At the RPBE level, interfacial Zr in the Rh(111)/N-TiN(111) coincidence interface (N-terminated TiN) (1 solute per 1.00 nm², 16:13 surface unit cell match, twist angle 13.9°, TiN strain -0.4% and -0.4%) (remark: the same calculation in r2SCAN missed its lab check; an idealized interface, with no sites tried inside the TiN) shows a Rice-Wang change in the work of separation per solute atom (negative if embrittling) (solute on the TiN fracture surface) of 0.10 eV.
According to r2SCAN, Mg at the coincidence interface of Mo(110) with Si-terminated 3C-SiC(111) (one solute atom per 0.84 nm², matched at 6:5 surface cells, rotated by 19.5°, SiC strained by 2.3% and 0.2%) (remark: this method missed its lab check; an idealized interface, with no sites tried inside the SiC; includes a transfer of charge that parted faces wouldn't have) has a Rice-Wang change in the work of separation per solute atom (negative if embrittling) (solute on the SiC fracture surface) of -1.04 eV and a change in the work of separation per area (solute on the SiC fracture surface) of -0.20 J/m².
At the PBEsol level, Mn at the Σ7 (321)[-111] symmetric tilt grain boundary in bcc Mo (1 solute atom per 0.93 nm²) (remark: only its sign in r2SCAN was checked against measurements) shows a Rice-Wang change in the work of separation per solute atom (negative if embrittling) (solute at its most stable site on either fracture surface) of 0.31 eV.
According to r2SCAN, Ge substituting for Cu at the Σ5 (310)[001] symmetric tilt grain boundary in θ-CuAl2 (one solute atom per 0.91 nm²) (remark: not checked against measurements) has a Rice-Wang change in the work of separation per solute atom (negative if embrittling) (solute at its most stable site on either fracture surface) of -1.36 eV, a change in the work of separation per area (solute at its most stable site on either fracture surface) of -0.24 J/m² and a free-surface segregation energy from a substitutional site in bulk CuAl2 (negative if bound) (solute at its most stable site on either fracture surface) of -1.47 eV.